Task: estimate the r2SCAN ΔSCF on r2SCAN+rVV10 geometries result for a surface Cu atom (bonded to 8 Cu, and to C of the adsorbate; 0.1 Å above the adsorbate-free surface's top heavy atom) beside intact adsorbed hexafluoroacetylacetone (enol) on pristine Cu(100) (coverage 0.99 per nm²) (remark: its lab check passed, but had no case like this).
Answer: core-level Cu 2p3/2 binding energy (from the Fermi level, calibrated to one measured line) 932.76 eV, core-level Cu 2p3/2 binding-energy shift (relative to the substrate's own line) -0.04 eV, initial-state part of the Cu 2p3/2 shift (relative to the substrate's own line) 0.11 eV and final-state (screening) part of the Cu 2p3/2 shift (relative to the substrate's own line) -0.15 eV